Formula  Symmetry  Functional  Remark  Energy of mixing from In and Sn in the I4/mmm structure [meV/atom]
intermetallic InSn₃  I4/mmm  PET-OMAD-S (machine-learned potential)  doubtful  -2.698